ωB97X-D3(BJ) predicts that the gas-phase ligand exchange MoO2I2 + Al(N(CH3)2)3 → MoO2(N(CH3)2)I + Al(N(CH3)2)2I has a reaction entropy at 298 K and 1 bar of 19.7 J/(mol K) and a zero-point contribution to the reaction enthalpy of 1.5 kJ/mol.